First-principles data

Kr in Fm-3m was studied in r2SCAN+D3(BJ), where its average volume per atom equals 46.3 Å^3/atom.
monoclinic SnGeSSe3 in P21/m, no. 11 was studied in r2SCAN+D3(BJ), where its average volume per atom equals 23.9 Å^3/atom.
Within DFT-r2SCAN, trigonal TlMgSbBr6 in P-31m, no. 162 is found to have an average volume per atom of 35.6 Å^3/atom.
Within DFT (LDA), tetragonal MnPd9Au2 in P4/mmm, no. 123 is found to have an average volume per atom of 14.5 Å^3/atom.
monoclinic Sc5NbRu8In2 in P2/m, no. 10 was studied in DFT-PBEsol, where its average volume per atom equals 15.9 Å^3/atom.
InNiSb in F-43m was studied in DFT-PBEsol, where its average volume per atom equals 19.7 Å^3/atom.
monoclinic Ag7Pt in C2/m, no. 12 was studied in HISS, where its average volume per atom equals 17.3 Å^3/atom.
monoclinic Cd3Zn2STe4 in Cm, no. 8 was studied in DFT-PBEsol, where its average volume per atom equals 29.5 Å^3/atom.